BaCdPt (P4/nmm) was studied in r2SCAN meta-GGA, where its incompressibility equals 47 GPa.
VNbTiRu3 (P4mm, no. 99) was studied in MACE-MPA-0 (machine-learned potential), where its formation energy per atom equals -0.42 eV atom⁻¹.
Within MS0, AlSBr (P21/m, no. 11) is found to have a calculated band gap of 3.74 eV.
Ag5Al4 (P-1, no. 2) was studied in PET-MAD-S 1.6 (machine-learned potential), where its formation energy per atom equals -0.01 eV atom⁻¹.
Within PET-OMAD-S (machine-learned potential), WSi4C5 (R3m) is found to have a volume of 10.8 Å3/atom.
Ag2CdGeS3Te (Cm, no. 8) was studied in MACE-MPA-0 (machine-learned potential), where its incompressibility equals 42 GPa.
BeMg3S2Se2 (R3m, no. 160) was studied in OFR2, where its directional harmonic mean hole mass ⟨1/mh*⟩⁻¹ equals 0.641 m_0.
YZn2AlGa (Pmm2, no. 25) was studied in DFT (PBEsol), where its volume equals 17.7 Å3/atom.
InAl2GaN3As (Pm, no. 6) was studied in DFT (PBEsol), where its volume equals 14.3 Å3/atom.
Within r2SCAN meta-GGA, C9Cl5N (P-1, no. 2) is found to have a directional harmonic mean hole mass ⟨1/mh*⟩⁻¹ of 2.824 m_0.
Within DFT (PBEsol), PrAg2Ga2 (I4/mmm, no. 139) is found to have a calculated band gap of 0.00 eV.
Within r2SCAN meta-GGA, YLuN2 (P-3m1, no. 164) (biaxial ε∥ = +2.4%, (0001) plane) is found to have a total energy per atom referenced to zero strain of 18.96 meV atom⁻¹ and an avg. in-plane stress (+ = tension) of 9.183 GPa.